Calculated properties

compound	system	method	remark	q(EF = E_VBM), Al0.25Ga0.75N [e]	stable charge state at the CBM of Al0.25Ga0.75N [e]
(V_O + N) near the interface of polar-oriented Al0.25Ga0.75N with overlying SiO2	1.0 Å inside a-SiO2, from interface 1, the metal face (0001) of Al0.25Ga0.75N against SiO2	HSE06 hybrid DFT	one site in one model; shallow levels aren't counted	2	-1
a Ga vacancy with added 2 H near the interface of Si3N4 on the polar faces of Al0.25Ga0.75N	3.2 Å into the Al0.25Ga0.75N from interface 1, the metal face, (0001), of Al0.25Ga0.75N against Si3N4	r2SCAN meta-GGA	one site in one model; shallow levels aren't counted	0.00	-1